Simulation summary

- MgPd6Pt2 (P42/mnm): DFT (r2SCAN) interband ε2 (0.5 eV) 112, interband ε2 (0.75 eV) 68, interband ε2 (1 eV) 48, interband ε2 (1.25 eV) 37, interband ε2 (1.5 eV) 29, interband ε2 (2 eV) 18
- Ag4TiZn5 (P4/mmm): DFT (r2SCAN) interband ε2 (3 eV) 9.3, interband ε2 (5 eV) 4.9
- Ag2Al2Y (I4/mmm): DFT (r2SCAN) interband ε2 (3 eV) 14, interband ε2 (5 eV) 5.5
- Cr3Fe2Si2 (R3m): DFT (r2SCAN) interband ε2 (0.5 eV) 15, interband ε2 (0.75 eV) 27, interband ε2 (1 eV) 19, interband ε2 (1.25 eV) 26, interband ε2 (1.5 eV) 28, interband ε2 (2 eV) 32
- Ag6La5Y (Cmmm): DFT (r2SCAN) interband ε2 (3 eV) 7.3, interband ε2 (5 eV) 4.6
- Ag4Ca3Cu2 (C2/m): DFT (r2SCAN) interband ε2 (3 eV) 4.8, interband ε2 (5 eV) 2.9
- Al2FeMn (Cmmm): DFT (r2SCAN) interband ε2 (3 eV) 15, interband ε2 (5 eV) 12
- Al4Si2Y3 (P-62m): DFT (r2SCAN) interband ε2 (0.5 eV) 39, interband ε2 (0.75 eV) 36, interband ε2 (1 eV) 33, interband ε2 (1.25 eV) 29, interband ε2 (1.5 eV) 31, interband ε2 (2 eV) 30
- TiP-type AsZr: DFT (r2SCAN) interband ε2 (3 eV) 12, interband ε2 (5 eV) 9.5
- In5Zn3 (Cmmm): DFT (r2SCAN) interband ε2 (0.5 eV) 138, interband ε2 (0.75 eV) 80, interband ε2 (1 eV) 51, interband ε2 (1.25 eV) 30, interband ε2 (1.5 eV) 23, interband ε2 (2 eV) 14
- B3C2Y2 (Cmmm): DFT (r2SCAN) interband ε2 (0.5 eV) 17, interband ε2 (0.75 eV) 11, interband ε2 (1 eV) 8.4, interband ε2 (1.25 eV) 7.4, interband ε2 (1.5 eV) 8.4, interband ε2 (2 eV) 7.5
- In3La3Zn8 (Immm): DFT (r2SCAN) interband ε2 (0.5 eV) 77, interband ε2 (0.75 eV) 59, interband ε2 (1 eV) 45, interband ε2 (1.25 eV) 44, interband ε2 (1.5 eV) 31, interband ε2 (2 eV) 21
- TaRhAl2 (P4/mmm): DFT (r2SCAN) interband ε2 (0.5 eV) 26, interband ε2 (0.75 eV) 33, interband ε2 (1 eV) 35, interband ε2 (1.25 eV) 32, interband ε2 (1.5 eV) 28, interband ε2 (2 eV) 24
- CeMgTl (P-62m): DFT (r2SCAN) interband ε2 (0.5 eV) 19, interband ε2 (0.75 eV) 32, interband ε2 (1 eV) 40, interband ε2 (1.25 eV) 37, interband ε2 (1.5 eV) 36, interband ε2 (2 eV) 26
- Hf2N4TaZr (P2/m): DFT (r2SCAN) interband ε2 (3 eV) 2.1, interband ε2 (5 eV) 2.5
- Al4PdY (Cmcm): DFT (r2SCAN) interband ε2 (0.5 eV) 58, interband ε2 (0.75 eV) 39, interband ε2 (1 eV) 34, interband ε2 (1.25 eV) 33, interband ε2 (1.5 eV) 29, interband ε2 (2 eV) 25
- AlCaPd2 (Pmmn): DFT (r2SCAN) interband ε2 (3 eV) 6.4, interband ε2 (5 eV) 4.2
- AgSc3Zn8 (P3m1): DFT (r2SCAN) interband ε2 (0.5 eV) 80, interband ε2 (0.75 eV) 56, interband ε2 (1 eV) 44, interband ε2 (1.25 eV) 33, interband ε2 (1.5 eV) 31, interband ε2 (2 eV) 17
- CCo3GeSc (P6/mmm): DFT (r2SCAN) interband ε2 (0.5 eV) 35, interband ε2 (0.75 eV) 46, interband ε2 (1 eV) 33, interband ε2 (1.25 eV) 22, interband ε2 (1.5 eV) 28, interband ε2 (2 eV) 23
- Rh7Ru5 (Cmmm): DFT (r2SCAN) interband ε2 (3 eV) 19, interband ε2 (5 eV) 4.0
- Au10CaSr (Pmmm): DFT (r2SCAN) interband ε2 (3 eV) 6.5, interband ε2 (5 eV) 4.9
- Al2Pd4Zn3 (C2/m): DFT (r2SCAN) interband ε2 (0.5 eV) 61, interband ε2 (0.75 eV) 38, interband ε2 (1 eV) 24, interband ε2 (1.25 eV) 15, interband ε2 (1.5 eV) 11, interband ε2 (2 eV) 9.1
- Ni4Zn3In (R-3m): DFT (r2SCAN) interband ε2 (0.5 eV) 32, interband ε2 (0.75 eV) 15, interband ε2 (1 eV) 15, interband ε2 (1.25 eV) 17, interband ε2 (1.5 eV) 15, interband ε2 (2 eV) 11
- Ni3Si4Y2Zn (P-4m2): DFT (r2SCAN) interband ε2 (3 eV) 13, interband ε2 (5 eV) 9.1